Calculated properties

Sc$_{0.7}$Ge$_{0.3}$O$_{1.65}$/GaN interface by r²SCAN with hybrid band edges (remark: a learned potential made the glass; this method missed its lab check) => hole barrier 1.031 eV
tetragonal Ni$_{3}$P (110) on rhombohedral GeTe (11-20) by r²SCAN+rVV10 with HSE06 band edges (remark: this method failed a lab check: a barrier's change between two metals on one substrate) => hole barrier -0.17 eV
Al$_{0.7}$Hf$_{0.3}$ON$_{0.43}$/GaN interface by r²SCAN with hybrid band edges (remark: a learned potential made the glass; this method missed its lab check) => hole barrier 0.439 eV
Ca$_{0.8}$Si$_{0.2}$O$_{1.2}$/monolayer WSe$_{2}$ interface by r²SCAN with hybrid band edges (remark: a learned potential made the glass; this method failed its lab check) => hole barrier 1.13 eV
SiO$_{2}$/GaN (0001) interface by r²SCAN with dielectric-dependent hybrid r²SCAN band edges (remark: a learned potential made the glass; doubtful; this method failed its lab check) => hole barrier 2.88 eV; vs measured: the interface of GaN with SiO2: valence band offset 3.2 eV (GaN's edge is the higher, PEALD SiO2, XPS)
cubic TiRu (111) on trigonal SrMg$_{2}$Bi$_{2}$ (0001) by r²SCAN+rVV10 with HSE06 band edges (remark: this method failed a lab check: a barrier's change between two metals on one substrate) => hole barrier 0.01 eV
tetragonal NbP (001) on trigonal Te (10-10) by r²SCAN+rVV10 with HSE06 band edges (remark: this method failed a lab check: a barrier's change between two metals on one substrate) => hole barrier 0.11 eV
tetragonal NbAs (001) on cubic RuGe (100) by r²SCAN+rVV10 with HSE06 band edges (remark: this method failed a lab check: a barrier's change between two metals on one substrate) => hole barrier 0.19 eV